When ordered YSc0.5In0.5N2 (I4/mmm) (at 6 GPa) is calculated with HSE06 hybrid DFT, the calculated band gap is 1.76 eV. We ran HSE06 hybrid DFT on Cu3Ir (I4/mmm) and found that its calculated band gap is 0.00 eV. When RbNaZn2P2 (P4mm) is calculated with HSE06 hybrid DFT, the calculated band gap is 1.22 eV. When LiAgB2Te4 (I-4) is calculated with DD-r²SCANH, the calculated band gap is 2.25 eV. When Mo6Ti (R-3m) (at the lattice parameters of VMo6) is calculated with HSE06 hybrid DFT, the calculated band gap is 0.00 eV. When ordered Mg0.25Hg0.75S (P-43m) is calculated with GW (G0W0@r²SCAN), the calculated band gap is 1.28 eV. When WSe2 (R3m) (on the lattice of WS2) is calculated with DD-r²SCANH+SOC, the calculated band gap is 1.04 eV. In the lab, unstrained WSe2 (2H) shows a band gap of 1.2 eV (bulk). When Sn2AgYS4 (P2/m) (+2% strain applied along the [001] axis) is calculated with HSE06 hybrid DFT, the calculated band gap is 1.21 eV. We ran DD-r²SCANH on SnPbHf2O6 (R3m) and found that its calculated band gap is 4.11 eV. When MoS2 (R3m) (at the lattice parameters of MoSe2) is calculated with PBE0, the calculated band gap is 1.45 eV. When C14 ZrAl2 (P63/mmc) is calculated with HSE06 hybrid DFT, the calculated band gap is 0.00 eV. Experimentally, it has a band gap of 0 eV (a metal, no gap). We ran DFT-LDA on AlAu4 (Cmmm) and found that its calculated band gap is 0.00 eV. Measurements on AlAu4 (cubic) find a band gap of 0 eV (metallic, no gap). We ran r²SCAN+rVV10 on LaPtSn (P-6m2) (-1.2% biaxial strain in the (11-20) plane) and found that its calculated band gap is 0.00 eV. When GaIn2BSb2As2 (Pmm2) (at the lattice parameters of In2GaBSb2P2) is calculated with HSE06 hybrid DFT, the calculated band gap is 0.00 eV. We ran HSE06+D3(BJ) on GeSiC2 (P-6m2) and found that its calculated band gap is 2.29 eV. We ran evGW0@r²SCAN on SnRb2BrCl3I2 (Fmm2) and found that its calculated band gap is 3.91 eV. We ran HSE12s on GaVTa (Imma) ((100) biaxial strain, ε = -1%) and found that its calculated band gap is 0.00 eV. We ran GW (G0W0@r²SCAN) on ordered Cs0.75K0.25LiO (P1) and found that its calculated band gap is 3.09 eV. We ran r²SCAN+SOC on RbPSSe2 (Immm) and found that its calculated band gap is 1.48 eV. We ran GGA-PBEsol on MoTa3 (Cmcm) (at the lattice parameters of V3Mo) and found that its calculated band gap is 0.00 eV. When ordered Hf0.5Zr0.5GeO4 (I-4m2) ((100) biaxial strain, ε = +1.6%) is calculated with HSE06 hybrid DFT, the calculated band gap is 6.06 eV. We ran evGW0@PBEsol on Y2CdSiO6 (R-3) (at the lattice parameters of CdLa2SiO6) and found that its calculated band gap is 4.78 eV. When PtNiSb2 (P-3m1) is calculated with r²SCAN-L, the calculated band gap is 0.00 eV. When Hg2MnZnS2Se2 (P1) (+3% biaxial strain in the (001) plane, other dimensions held) is calculated with GGA-PBEsol, the calculated band gap is 0.25 eV.